Computed values

formula  system  method  remark  Zn 1s binding energy shift without final-state effects, relative to the Zn average in the defect-free film [eV]  initial-state contribution to the Zn 1s binding energy shift, referenced to the same atom with no defect present [eV]
InGaZnO₄ with an amorphous structure  Zn atom (bonded to 4 O; 3.96 Å from the defect) at an O vacancy (charge 0; the missing O was bonded to 1 In, 1 Ga and 1 Zn; nearest metals Ga at 1.7 Å, Zn at 1.8 Å, In at 2.4 Å, Zn at 3.2 Å and In at 3.4 Å)  DFT (r2SCAN)  not checked against measurements; a learned potential made the glass; with the core hole its sign may differ  0.35  0.08